When intermetallic NbCo3NiAg (space group R3m) (under 4 GPa pressure) is calculated with HSE06 (remark: doubtful), the V/N is 13 Å3/atom.
We ran WC on intermetallic InAl2 (space group P-3m1) and found that its bulk elastic modulus is 58 GPa.